Relaxed structures from a DFT study of Mn on Zr's site in HfZrO4 (P21)

They can include metastable forms and reference structures, such as a clean host or a free molecule. Learned potentials proposed many of the starting structures, and made any amorphous part.

A periodic cell (Hf16MnO64Zr15, charge -2, net moment 5 μB), relaxed in DD-RSH-CAM with forces of up to 0.13 eV/Å left:
96
Lattice="-0.0046 0 10.5321 10.0993 0 5.2652 -0.0023 10.1551 5.266" pbc="T T T"
O 2.218 0.578 1.88
Mn 1.256 2.463 2.467
O 2.918 3.326 3.41
O 5.219 1.27 3.83
O 0.168 6.371 3.811
O 0.137 1.254 3.902
O 0.049 3.895 4.168
O 2.855 0.737 4.55
O 7.876 0.755 4.534
O 2.839 5.834 4.551
Hf 3.854 2.537 5.068
Hf 1.156 0.028 5.418
Hf 1.17 5.06 5.426
O 2.191 3.282 5.99
O 7.234 3.27 5.984
O 2.181 8.302 5.955
O 9.871 1.203 6.435
O 4.881 6.343 6.443
O 4.871 1.262 6.457
O 4.879 3.811 6.702
O 2.179 0.744 7.174
O 7.234 0.736 7.179
O 2.184 5.803 7.187
O 7.245 5.813 7.178
Zr 6.224 2.524 7.729
Zr 1.189 7.602 7.728
Zr 6.242 7.598 7.735
Zr 1.185 2.542 7.751
Zr 8.947 5.039 8.049
Zr 3.853 0.004 8.056
Zr 8.948 0.028 8.061
Zr 3.854 5.071 8.064
Zr 3.855 10.138 8.061
O 2.876 3.272 8.599
O 7.876 3.274 8.618
O 2.868 8.323 8.607
O 7.901 8.372 8.611
O 0.161 1.282 9.115
O 5.21 1.259 9.09
O 5.206 6.341 9.076
O 0.144 6.351 9.082
O 0.196 3.81 9.334
O 0.178 8.882 9.332
O 5.215 3.811 9.353
O 5.222 8.873 9.355
O 2.83 0.769 9.8
O 7.867 0.75 9.801
O 2.835 5.837 9.801
O 7.87 5.864 9.802
Hf 3.859 2.539 10.376
Hf 8.925 2.527 10.359
Hf 3.857 7.597 10.364
Hf 8.916 7.604 10.352
Hf 1.183 5.042 10.737
Hf 6.24 5.067 10.698
Hf 6.226 10.147 10.703
O 2.275 3.373 11.226
O 2.201 8.39 11.238
O 7.255 8.37 11.247
O 7.269 3.305 11.268
O 4.879 1.271 11.718
O 9.922 6.335 11.705
O 4.902 6.351 11.689
O 9.911 1.287 11.755
O 4.92 3.808 11.983
O 9.948 3.808 12.005
O 4.882 8.882 11.979
O 9.93 8.857 11.97
O 7.236 0.74 12.437
O 7.252 5.825 12.446
O 2.205 5.872 12.44
Zr 6.249 2.537 13.017
Zr 1.173 7.641 12.984
Zr 6.235 7.606 13
Zr 8.91 0.018 13.344
Zr 3.825 5.023 13.337
Zr 8.919 5.066 13.329
O 7.92 3.283 13.898
O 2.849 8.375 13.881
O 7.901 8.359 13.883
O 5.201 6.34 14.349
O 5.263 3.804 14.616
O 0.153 8.899 14.6
O 5.212 8.884 14.609
O 7.887 5.834 15.08
Hf 3.86 7.593 15.614
Hf 8.918 7.612 15.614
Hf 8.948 2.543 15.67
Hf 6.234 5.059 15.971
Hf 1.174 10.144 15.992
Hf 6.22 10.144 15.963
O 7.249 8.362 16.512
O 9.939 6.383 16.986
O 9.851 3.852 17.154
O 4.882 8.873 17.232
O 9.919 8.912 17.218

A periodic cell (Hf16MnO64Zr15, charge -3, net moment 4 μB), relaxed in DD-RSH-CAM:
96
Lattice="-0.0046 0 10.5321 10.0993 0 5.2652 -0.0023 10.1551 5.266" pbc="T T T"
O 2.175 0.558 1.877
Mn 1.27 2.457 2.459
Zr 3.88 0.042 2.814
O 2.801 3.467 3.462
O 0.161 6.365 3.79
O 5.371 1.229 3.939
O 0.146 1.261 3.909
O 0.03 3.892 4.176
O 2.855 0.737 4.591
O 7.938 0.701 4.567
O 2.836 5.893 4.562
Hf 3.84 2.502 4.997
Hf 1.149 0.028 5.421
Hf 1.197 5.037 5.409
O 2.176 8.302 5.946
O 2.207 3.278 6.007
O 7.228 3.257 5.975
O 4.878 6.35 6.442
O 9.862 1.216 6.455
O 4.852 1.269 6.491
O 4.889 3.823 6.696
O 2.161 0.731 7.193
O 7.228 0.727 7.191
O 2.181 5.79 7.189
O 7.238 5.805 7.174
Zr 6.209 2.526 7.725
Zr 1.199 7.607 7.719
Zr 6.227 7.612 7.728
Zr 1.189 2.541 7.752
Zr 8.939 5.031 8.048
Zr 3.861 0.023 8.051
Zr 8.96 0.036 8.059
Zr 3.855 5.064 8.055
O 2.882 3.261 8.607
O 7.867 3.267 8.618
O 2.845 8.309 8.622
O 7.908 8.353 8.6
O 0.178 1.287 9.125
O 5.219 1.268 9.103
O 0.14 6.35 9.068
O 5.204 6.333 9.068
O 0.197 3.812 9.329
O 0.174 8.885 9.329
O 5.233 8.854 9.345
O 5.215 3.811 9.351
O 7.883 0.747 9.804
O 2.849 0.758 9.81
O 2.838 5.82 9.804
O 7.867 5.851 9.799
Hf 3.848 7.607 10.345
Hf 8.924 7.596 10.345
Hf 3.859 2.542 10.387
Hf 8.918 2.529 10.366
Hf 1.18 5.04 10.738
Hf 6.231 5.07 10.702
Hf 6.229 10.146 10.715
O 2.257 3.36 11.226
O 7.256 8.339 11.244
O 2.199 8.396 11.24
O 7.255 3.305 11.273
O 4.92 1.281 11.705
O 9.931 6.319 11.682
O 4.905 6.367 11.685
O 9.905 1.287 11.765
O 4.878 3.822 11.973
O 9.946 3.798 12.005
O 4.883 8.89 11.962
O 9.918 8.854 11.957
O 7.244 0.723 12.444
O 2.203 5.892 12.424
O 7.245 5.812 12.453
Zr 6.203 2.532 13.02
Zr 1.174 7.649 12.983
Zr 6.237 7.615 12.988
Zr 3.809 5.061 13.349
Zr 8.914 5.053 13.322
Zr 8.911 0.017 13.355
O 7.917 3.263 13.9
O 2.862 8.381 13.87
O 7.907 8.356 13.876
O 5.209 6.351 14.359
O 5.243 3.807 14.584
O 0.165 8.89 14.588
O 5.231 8.896 14.578
O 7.89 5.818 15.081
Hf 3.873 7.627 15.616
Hf 8.921 7.606 15.604
Hf 8.947 2.536 15.665
Hf 6.224 5.054 15.966
Hf 6.231 10.14 15.959
Hf 1.175 10.15 16.007
O 7.251 8.347 16.502
O 9.938 6.385 16.974
O 9.847 3.852 17.154
O 4.89 8.884 17.193
O 9.916 8.909 17.212

A periodic cell (Hf16MnO64Zr15, charge +1, net moment 2 μB), relaxed in DD-RSH-CAM with forces of up to 0.16 eV/Å left:
96
Lattice="-0.0046 0 10.5321 10.0993 0 5.2652 -0.0023 10.1551 5.266" pbc="T T T"
O 2.18 0.752 1.921
Mn 1.127 2.295 2.147
O 2.497 3.184 3.207
O 0.187 1.449 3.619
O 5.219 1.268 3.827
O 0.162 6.396 3.844
O 2.883 0.726 4.539
O 7.905 0.759 4.527
O 2.829 5.822 4.52
Hf 3.884 2.452 5.182
Hf 1.159 5.106 5.472
O 2.217 3.314 5.906
O 7.258 3.321 6.001
O 2.227 8.385 6.007
O 10.034 1.306 6.37
O 4.91 1.245 6.463
O 4.873 6.327 6.457
O 4.878 3.78 6.742
O 7.3 0.794 7.138
O 2.248 0.782 7.15
O 7.234 5.812 7.176
O 2.191 5.851 7.204
Zr 1.191 2.518 7.734
Zr 6.244 2.544 7.763
Zr 1.168 7.629 7.754
Zr 6.26 7.577 7.751
Zr 8.936 0.039 8.053
Zr 8.943 5.048 8.115
Zr 3.841 5.069 8.088
Zr 3.881 10.12 8.071
O 2.849 8.355 8.641
O 7.893 8.405 8.633
O 2.817 3.294 8.655
O 7.851 3.317 8.653
O 0.142 1.28 9.025
O 5.221 1.262 9.098
O 5.184 6.343 9.107
O 0.159 6.376 9.119
O 0.179 8.953 9.34
O 0.096 3.829 9.439
O 5.197 3.805 9.378
O 5.211 8.879 9.36
O 10.077 3.979 9.556
O 2.856 0.739 9.791
O 7.923 0.764 9.784
O 7.84 5.91 9.8
O 2.829 5.795 9.857
Hf 3.878 2.498 10.363
Hf 8.909 2.559 10.369
Hf 3.86 7.59 10.374
Hf 8.918 7.625 10.359
Hf 6.238 5.078 10.699
Hf 1.234 10.139 10.69
Hf 6.254 10.121 10.695
Hf 1.17 5.021 10.767
O 2.137 3.134 11.286
O 7.242 3.327 11.277
O 2.227 8.395 11.276
O 7.274 8.392 11.277
O 9.978 1.265 11.633
O 4.881 1.244 11.717
O 4.873 6.339 11.747
O 9.904 6.375 11.75
O 4.802 3.782 12.006
O 4.913 8.873 11.987
O 9.945 8.924 11.951
O 9.962 3.81 12.092
O 7.268 0.798 12.415
O 2.208 5.841 12.441
O 7.235 5.831 12.451
Zr 6.208 2.534 12.994
Zr 1.185 7.607 13.013
Zr 6.279 7.621 13.022
Zr 3.886 5.163 13.315
Zr 3.879 10.12 13.33
Zr 8.904 5.092 13.366
O 7.82 3.329 13.93
O 2.852 8.363 13.906
O 7.924 8.394 13.906
O 5.217 6.357 14.369
O 5.029 3.804 14.624
O 0.17 8.901 14.587
O 5.225 8.878 14.629
O 7.859 5.876 15.086
Hf 8.858 2.525 15.605
Hf 8.931 7.618 15.639
Hf 3.876 7.596 15.651
Hf 1.215 10.1 15.909
Hf 6.216 5.059 15.983
Hf 6.259 10.133 15.967
O 7.284 8.396 16.548
O 9.917 6.301 17
O 4.905 8.863 17.25
O 9.949 8.868 17.227
O 10.031 3.732 17.403
Zr 8.909 10.144 18.552

A periodic cell (Hf16MnO64Zr15, charge +2, net moment 1 μB), relaxed in HSE06 with forces of up to 0.11 eV/Å left:
96
Lattice="-0.0046 0 10.5321 10.0993 0 5.2652 -0.0023 10.1551 5.266" pbc="T T T"
O 2.165 0.766 1.921
Mn 1.175 2.344 2.099
O 2.56 3.193 3.196
O 0.265 1.665 3.637
O 5.234 1.26 3.845
O 0.174 6.285 3.865
O 0.066 3.811 4.218
O 7.923 0.747 4.543
O 2.845 5.799 4.537
O 2.89 0.715 4.553
Hf 3.885 2.465 5.172
Hf 1.19 5.093 5.49
O 2.207 3.292 5.918
O 7.273 3.321 5.999
O 2.223 8.374 5.998
O 10.018 1.302 6.405
O 4.898 1.255 6.475
O 4.867 6.335 6.468
O 4.875 3.791 6.707
O 2.242 0.76 7.193
O 7.272 0.766 7.152
O 2.177 5.824 7.199
O 7.217 5.796 7.181
Zr 1.178 2.533 7.738
Zr 1.174 7.649 7.738
Zr 6.249 7.593 7.739
Zr 6.235 2.558 7.752
Zr 8.909 0.035 8.033
Zr 8.902 5.024 8.065
Zr 3.858 5.073 8.084
Zr 3.882 10.129 8.068
O 2.844 3.27 8.63
O 2.867 8.342 8.63
O 7.915 8.366 8.623
O 7.872 3.28 8.656
O 0.168 1.258 9.055
O 5.255 1.262 9.122
O 5.213 6.347 9.122
O 0.189 6.411 9.143
O 5.214 3.808 9.349
O 5.231 8.882 9.328
O 0.201 9.053 9.315
O 0.13 3.829 9.388
O 2.884 0.71 9.815
O 7.97 0.741 9.801
O 2.853 5.787 9.85
O 7.879 5.835 9.81
Hf 3.894 2.502 10.351
Hf 8.84 2.535 10.446
Hf 3.877 7.6 10.366
Hf 8.916 7.596 10.362
Hf 1.167 5.054 10.739
Hf 6.218 5.094 10.697
Hf 6.246 10.127 10.689
Hf 1.273 10.119 10.759
O 2.137 3.142 11.236
O 7.19 3.315 11.274
O 2.214 8.351 11.279
O 7.261 8.366 11.255
O 4.875 1.252 11.743
O 9.979 1.255 11.657
O 4.867 6.352 11.757
O 9.909 6.367 11.762
O 9.928 8.921 11.934
O 4.778 3.791 11.982
O 9.918 3.807 12.04
O 4.9 8.877 11.957
O 7.283 0.808 12.414
O 2.188 5.81 12.44
O 7.226 5.819 12.449
Zr 6.19 2.555 13.014
Zr 1.181 7.574 13.026
Zr 6.268 7.622 13.013
Zr 3.878 5.161 13.312
Zr 3.898 10.124 13.342
Zr 8.907 5.118 13.366
O 7.84 3.329 13.918
O 2.876 8.327 13.892
O 7.954 8.392 13.875
O 5.231 6.349 14.383
O 5.063 3.794 14.599
O 0.19 8.849 14.585
O 5.255 8.878 14.608
O 7.879 5.886 15.087
Hf 8.877 2.534 15.595
Hf 3.89 7.606 15.639
Hf 8.947 7.652 15.637
Hf 1.206 10.101 15.901
Hf 6.218 5.071 15.968
Hf 6.254 10.145 15.976
O 7.282 8.394 16.536
O 9.893 6.307 17.005
O 4.897 8.876 17.22
O 9.951 8.857 17.228
O 10.031 3.737 17.347
Zr 8.911 10.132 18.563

A periodic cell (Hf16MnO64Zr15, charge +3), relaxed in DD-RSH-CAM:
96
Lattice="-0.0046 0 10.5321 10.0993 0 5.2652 -0.0023 10.1551 5.266" pbc="T T T"
O 2.165 0.8 1.929
Mn 1.041 2.255 2.191
O 2.488 3.181 3.178
O 0.134 1.475 3.59
O 5.208 1.258 3.787
O 0.182 6.402 3.853
O 2.865 0.733 4.525
O 7.898 0.762 4.519
O 2.829 5.803 4.507
Hf 3.843 2.462 5.131
Hf 1.162 5.085 5.478
O 2.199 3.298 5.934
O 7.244 3.311 6.015
O 2.258 8.409 6.034
O 4.897 1.246 6.417
O 10.018 1.285 6.367
O 4.895 6.313 6.462
O 4.821 3.775 6.669
O 7.289 0.811 7.127
O 2.272 0.764 7.162
O 7.255 5.8 7.168
O 2.207 5.863 7.189
Zr 6.122 2.499 7.631
Zr 1.181 7.633 7.75
Zr 1.224 2.499 7.758
Zr 6.274 7.563 7.761
Zr 8.899 0.008 8.047
Zr 3.848 5.083 8.066
Zr 8.999 5.134 8.09
Zr 3.874 10.104 8.053
O 7.839 3.286 8.644
O 2.853 3.306 8.697
O 2.839 8.373 8.663
O 7.901 8.398 8.654
O 0.14 1.275 9.034
O 5.223 1.239 9.06
O 5.185 6.333 9.117
O 0.172 6.373 9.14
O 5.317 3.78 9.274
O 0.174 8.96 9.343
O 5.214 8.874 9.351
O 0.144 3.811 9.473
O 10.042 3.978 9.564
O 2.846 0.788 9.797
O 7.953 0.757 9.797
O 2.824 5.824 9.828
O 7.848 5.885 9.767
Hf 4.015 2.468 10.286
Hf 3.879 7.594 10.369
Hf 8.927 7.622 10.381
Hf 8.963 2.522 10.461
Hf 1.134 5.149 10.696
Hf 6.243 5.1 10.688
Hf 1.27 10.085 10.715
Hf 6.262 10.104 10.669
O 7.249 3.332 11.208
O 2.145 3.173 11.262
O 2.247 8.367 11.306
O 7.281 8.39 11.29
O 10.028 1.241 11.645
O 4.918 1.224 11.686
O 4.874 6.336 11.754
O 9.908 6.353 11.758
O 4.755 3.761 11.925
O 4.915 8.869 11.984
O 9.952 8.905 11.956
O 9.958 3.771 12.116
O 7.308 0.828 12.403
O 2.186 5.799 12.42
O 7.237 5.825 12.434
Zr 6.203 2.52 12.98
Zr 1.201 7.614 13.034
Zr 6.266 7.615 13.028
Zr 3.886 5.163 13.307
Zr 3.869 10.077 13.332
Zr 8.894 5.089 13.357
O 7.818 3.339 13.924
O 2.851 8.362 13.94
O 7.907 8.399 13.921
O 5.22 6.346 14.373
O 5.031 3.793 14.567
O 0.178 8.892 14.603
O 5.228 8.866 14.64
O 7.87 5.881 15.074
Hf 8.853 2.521 15.603
Hf 8.923 7.642 15.637
Hf 3.893 7.582 15.67
Hf 1.226 10.088 15.909
Hf 6.227 5.061 15.963
Hf 6.297 10.107 15.969
O 7.306 8.401 16.576
O 9.906 6.332 17.015
O 9.97 8.861 17.245
O 4.923 8.846 17.259
O 9.967 3.704 17.421
Zr 8.916 10.131 18.567

A periodic cell (Hf16MnO64Zr15, charge +2, net moment 1 μB), relaxed in DD-RSH-CAM with forces of up to 0.12 eV/Å left:
96
Lattice="-0.0046 0 10.5321 10.0993 0 5.2652 -0.0023 10.1551 5.266" pbc="T T T"
O 2.194 0.721 1.899
O 0.173 3.779 2.12
Mn 1.21 2.242 2.206
O 2.599 3.115 3.259
O 0.238 1.398 3.634
O 5.224 1.254 3.817
O 0.165 6.402 3.862
O -0.002 3.957 4.271
O 2.901 0.704 4.534
O 7.869 0.676 4.456
O 2.835 5.824 4.51
Hf 3.89 2.444 5.167
Hf 1.195 5.129 5.489
O 2.234 3.321 5.9
O 7.324 3.359 6.019
O 2.218 8.392 5.988
O 10.055 1.406 6.364
O 4.868 6.327 6.444
O 4.92 1.238 6.46
O 4.906 3.772 6.734
O 2.26 0.781 7.117
O 7.34 0.829 7.08
O 7.214 5.836 7.163
O 2.208 5.863 7.188
Zr 1.214 2.475 7.704
Zr 1.17 7.641 7.741
Zr 6.244 7.59 7.734
Zr 6.261 2.538 7.758
Zr 8.94 0.038 8.039
Zr 3.863 5.066 8.068
Zr 3.89 10.106 8.063
Zr 8.854 5.14 8.163
O 2.858 8.345 8.632
O 7.914 8.349 8.607
O 2.78 3.321 8.659
O 7.844 3.353 8.665
O 0.107 1.274 8.981
O 5.22 1.26 9.084
O 5.193 6.334 9.097
O 0.176 6.365 9.114
O 0.181 8.93 9.316
O 5.219 8.867 9.339
O 5.18 3.798 9.368
O 0.006 3.841 9.623
O 7.912 0.783 9.746
O 2.831 0.765 9.755
O 2.836 5.804 9.839
O 7.847 5.91 9.818
Hf 3.86 2.499 10.353
Hf 8.88 2.522 10.364
Hf 3.869 7.587 10.37
Hf 8.938 7.649 10.368
Hf 6.228 5.064 10.699
Hf 1.242 10.119 10.655
Hf 6.231 10.094 10.696
Hf 1.233 5.048 10.766
O 2.131 3.155 11.313
O 7.24 3.313 11.264
O 2.235 8.382 11.268
O 7.276 8.385 11.276
O 9.976 1.241 11.604
O 4.87 1.243 11.7
O 4.89 6.332 11.74
O 9.916 6.388 11.751
O 9.944 8.96 11.929
O 4.804 3.785 11.991
O 4.918 8.861 11.975
O 9.984 3.81 12.103
O 7.271 0.798 12.374
O 7.249 5.814 12.449
O 2.244 5.861 12.433
Zr 6.186 2.518 12.966
Zr 1.195 7.595 13.014
Zr 6.295 7.604 13.022
Zr 3.905 5.16 13.314
Zr 3.889 10.113 13.318
Zr 8.905 5.084 13.39
O 7.806 3.306 13.897
O 2.847 8.373 13.901
O 7.927 8.412 13.898
O 5.217 6.352 14.362
O 5.06 3.798 14.62
O 0.172 8.912 14.571
O 5.221 8.875 14.614
O 7.837 5.9 15.062
Hf 8.758 2.417 15.522
Hf 3.87 7.603 15.64
Hf 8.935 7.6 15.63
Hf 1.204 10.12 15.888
Hf 6.249 10.131 15.946
Hf 6.214 5.064 15.97
O 7.301 8.417 16.541
O 9.905 6.247 17.001
O 9.964 8.833 17.202
O 4.904 8.866 17.226
Zr 8.899 10.096 18.493
